compound & symmetry & case & theory & result \\
\hline
PdPt2Al3 & P4/mmm & - & r2SCAN+rVV10 & density of states within about 0.2 eV of the Fermi level 0.291 states/eV per atom \\
TaAgAl & I4mm & at the lattice parameters of TaPtAl & DFT (LDA) & density of states within about 0.2 eV of the Fermi level 0.465 states/eV per atom; mean Fermi velocity 4.340 10⁵ m/s \\
BaLaCu2Sb2 & P-3m1 & - & DFT (r2SCAN) & density of states within about 0.2 eV of the Fermi level 0.495 states/eV per atom; Drude plasma energy (mean over directions) 2.140 eV; Drude plasma energy (in the basal plane) 2.617 eV; resistivity times mean free path, ρλ (mean over directions) 34.33 10⁻¹⁶ Ω m²; resistivity times mean free path, ρλ (in the basal plane) 23.00 10⁻¹⁶ Ω m² \\
Hf2V3Ni & R-3m & - & r2SCAN+rVV10 & density of states within about 0.2 eV of the Fermi level 0.866 states/eV per atom \\
RuAgZn2 & P4/mmm & - & hybrid DFT (HSE06) & density of states within about 0.2 eV of the Fermi level 0.254 states/eV per atom; mean Fermi velocity 6.143 10⁵ m/s; shear modulus (Hill average) 72.28 GPa; Young's modulus (Hill average) 186.8 GPa; elastic constant C11 245.0 GPa; elastic constant C12 88.24 GPa \\
rutile vanadium dioxide & P42/mnm & (110)-plane biaxial strain: -0.75% & v2-sregTM & density of states within about 0.2 eV of the Fermi level 0.456 states/eV per atom; spin polarisation near the Fermi level 99.80 %; largest spin moment on one atom 1.063 μB \\
DyY2Si6 & R-3m & - & DFT-PBEsol & density of states within about 0.2 eV of the Fermi level 1.101 states/eV per atom; spin polarisation near the Fermi level -49.66 %; largest spin moment on one atom 4.624 μB \\
YZn2 & P-62m & - & SCAN+rVV10 & density of states within about 0.2 eV of the Fermi level 0.680 states/eV per atom \\
SrCuAsF & P4/nmm & - & MS-PBEl & density of states within about 0.2 eV of the Fermi level 0.339 states/eV per atom \\
Zr2Mo & C2/m & on the lattice of Ti2Mo & LDA (VWN) & density of states within about 0.2 eV of the Fermi level 1.155 states/eV per atom; mean Fermi velocity 4.429 10⁵ m/s \\
LaNiSb & P63/mmc & - & HSEsol+SOC & density of states within about 0.2 eV of the Fermi level 0.270 states/eV per atom \\
Pd7Al & Fm-3m & at the lattice parameters of Ag7Al & DFT (LDA) & density of states within about 0.2 eV of the Fermi level 1.603 states/eV per atom \\
β-molybdenum digermanide & I4/mmm & uniaxial strain ε = -3.6% along [100] & hybrid DFT (HSE06) & density of states within about 0.2 eV of the Fermi level 0.099 states/eV per atom; energy relative to the unstrained cell 20.80 meV/atom; uniaxial stress, positive in tension -12.57 GPa \\
HfTi2In3 & P-3m1 & - & AM05 & density of states within about 0.2 eV of the Fermi level 0.931 states/eV per atom \\
LaAuZn2Sn & I4mm & - & WC & density of states within about 0.2 eV of the Fermi level 0.420 states/eV per atom \\
Sc6In2O & Fm-3m & - & DFT-PBEsol & density of states within about 0.2 eV of the Fermi level 1.033 states/eV per atom; shear modulus (Hill average) 46.41 GPa; Young's modulus (Hill average) 117.3 GPa; elastic constant C11 127.2 GPa; elastic constant C12 60.54 GPa; elastic constant C44 57.92 GPa \\